Calculated properties

When Ag2HgO2 (P4_32_12) is calculated with r²SCAN, the E_form is -0.27 eV atom⁻¹.

We ran r²SCAN on the (012) surface of HgGaSbTe (I212121) and found that its surface energy σ is 0.30 J m-2.

We ran r2SCAN+rVV10 on BaAl2Sb2O7 (R32) and found that its atomic volume is 16.9 Å^3/atom.

We ran GGA-PBEsol on BaGe7N10 (Pc) and found that its E_form is -0.26 eV atom⁻¹.

We ran r²SCAN on SmPdCd (P-62m) and found that its atomic volume is 22.2 Å^3/atom.

We ran HSEsol on SrBi2O6 (P-31m) and found that its computed minimum direct energy gap is 3.14 eV, its mass per unit volume is 7.16 g/cm3 and its decomposition energy (negative if stable) is 26 meV/atom.

When Pb2O(SO4) (C2/m) is calculated with DD-r2SCANH with spin-orbit coupling, the lowest direct band-to-band transition energy minus band gap in DD-r2SCANH is 0.19 eV.

We ran derived from AMSET without the carriers' screening of phonons (r2SCAN's bands fitted to HSE06's, with spin-orbit coupling), and from the phonons' Boltzmann equation (r2SCAN) on GaAlN2 (P3m1) and found that its p-type zT_max at 600 K with κ_lat extrapolated from 300 K is 0.0070.

We ran r²SCAN on HgCdSeS (R3m) and found that its a-axis lattice thermal conductivity at 300 K (r2SCAN, phonon BTE) is 1.35 W m-1 K-1, its κ_ph(300 K) parallel to b from the Peierls–Boltzmann equation at the r²SCAN level is 1.35 W m-1 K-1, its lattice contribution to the c-axis thermal conductivity at 300 K from Boltzmann transport theory at the r2SCAN level is 0.97 W m-1 K-1, its thermal-conductivity-weighted median phonon mean free path at 300 K from r2SCAN BTE calculations is 10.4 nm, its isotopically pure average lattice thermal conductivity at 300 K (r2SCAN, BTE) is 1.23 W m-1 K-1 and its Γ_4ph/Γ_total of heat-carrying phonons at 300 K (r2SCAN, BTE) is 48.5 %.

We ran HSE on Ca2Al4Si5O18 (Cccm) (temperature: 300) and found that its fractional four-phonon scattering rate Γ_4/Γ_tot of heat-carrying phonons at 300 K from the HSE06 Boltzmann transport equation (BTE) is 10.1 % and its Λ at κ_cum/κ_L = 0.5 (HSE06 phonon BTE, 300 K) is 81.5 nm.

We ran MPB, on r2SCAN+rVV10 with the gap of HSE06 on defect chalcopyrite cadmium gallium telluride and found that its minimum center-to-center spacing of two waveguides at a wavelength of 1550 nm is 1238 nm.

We ran HSE on TaSb3O8 (Pc) and found that its computed minimum direct energy gap is 3.84 eV and its bandgap calculated with spin–orbit coupling (SOC) is 3.48 eV.

When In7Te10 (R32) is calculated with HSE, the E_form is -0.45 eV atom⁻¹.

When MgZrBi (P4/nmm) is calculated with r2SCAN, from the optical spectrum, the Drude plasma frequency is 2.89 eV.

When RbNaTa2O6 (Amm2) is calculated with HSE, the computed minimum direct energy gap is 3.86 eV.

When the (110) MnFeCo2 surface (Fm-3m) is calculated with r²SCAN, the surface energy σ is 2.58 J m-2.